First-principles data

## YVNi4 (space group F-43m, cubic)
PET-OMat-S (machine-learned potential) results
remark: not the ground state
lowest zone-center optical phonon frequency (negative if imaginary): 100.2 1/cm

## CoPt2Pd (space group P4/mmm, tetragonal)
EAM (force field) results
lowest zone-center optical phonon frequency (negative if imaginary): 78.00 1/cm

## Na2HCl (space group P4/mmm)
DFT (r2SCAN) results
lowest zone-center optical phonon frequency (negative if imaginary): -59.36 1/cm

## C2Cl4N3P (space group Cmcm, orthorhombic)
PET-MAD-S 1.6+D3(BJ) (machine-learned potential) results
lowest zone-center optical phonon frequency (negative if imaginary): 28.84 1/cm